Simulation summary

Q: What does DFT-r2SCAN give for interstitial O next to interstitial O in monoclinic HfO2 [P21/c] (charge +2, atom: Hf with 8 O at 2.05 to 2.29 Å, 2.3 Å from the defect)?
A: The Hf Bader charge q (ground state) is 2.63 e and the Bader charge difference Δq of Hf (defective minus pristine crystal) is -0.02 e.